zinc beryllium selenide Zn3BeSe4 (I-42m), pair: Be Zn | PET-MAD, in a cluster expansion on structures that the potential relaxed and DFT didn't | cluster-expansion antisite content at 1000 K based on a machine-learning force field: 75 % | energy of ordering from the cluster expansion of a machine-learned force field: 8 meV per atom
Mg5SeS4 (I4/mmm), pair: S Se | PET-MAD, in a cluster expansion on structures that the potential relaxed and DFT didn't | cluster-expansion antisite content at 1000 K based on a machine-learning force field: 80 % | energy of ordering from the cluster expansion of a machine-learned force field: -2 meV per atom